First-principles data

Q: What does HSE06+D3(BJ) give for a (001) film of SnO2 (about 8 Å thick, with S for the outermost O)?
A: The calculated band gap is 1.73 eV.

Task: estimate the PET-MAD-S 1.6 (machine-learned potential) result for ZrTiCu$_{2}$ (space group Cm).
Answer: formation energy -0.09 eV per atom

Task: estimate the PBE+D3(BJ) result for a sheet of Hf3S5Se (space group Cm) (2 layers).
Answer: electron affinity 5.17 eV

Q: What does PET-OMat-S+D3(BJ) (machine-learned potential) give for AlIn$_{3}$P$_{2}$AsSb (space group Pm)?
A: The longitudinal speed of sound in a polycrystal is 4.339 km/s, the transverse speed of sound in a polycrystal is 2.307 km/s and the elastic Debye temperature is 255.9 K.

Q: What does rev-vdW-DF2 give for a neutral Hf-on-Pt antisite defect (HfPt) in HfPtSe$_{4}$ (space group P$\bar{3}$m1) (24-atom cell)?
A: The density of states within about 0.4 eV of the Fermi level is 0.141 states/eV per atom.

Task: estimate the r²SCAN+D3(BJ) result for In substituting for Sn in SnPtSe4 (space group P2/m) (1 in 4).
Answer: density of states within about 0.4 eV of the Fermi level 0.249 states/eV per atom

Q: What does vdW-DF-cx give for Li$_{4}$SiCPN$_{3}$ (space group Amm2) (remark: doubtful: the cell and its end members may not have kept one structure)?
A: The energy of mixing from Li4C2PN3 and Li4Si2PN3 in the Amm2 structure is 26.17 meV/atom.

Q: What does r²SCAN give for the (001) surface of Mg6SiGe2 (space group Immm) (20.2 Å film)?
A: The ionization energy is 4.06 eV.